Calculations on a Si atom (bonded to 3 O at 1.68 to 1.71 Å and 1 Hf at 2.86 Å; 1.3 Å from the defect's centre; 0.6 Å into the amorphous SiO2 from the interface) at an O vacancy (charge -1; spin moment 1 μB; 0.6 Å into the amorphous SiO2 from the interface) in a stack of m-HfO2(001)/a-SiO2 heterostructure with PBEsol ΔSCF on HSE06 geometries (remark: atoms' shifts narrowly missed their lab check; one small model of the interface; the frozen core made Si's shifts 12% too large in test molecules) yield an initial-state Si 2p CLS vs. the mean line of the defect-free a-SiO2 interior of -1.35 eV and a ΔBE(Si 2p), final-state component, w.r.t. avg. BE inside defect-free a-SiO2 of -1.12 eV.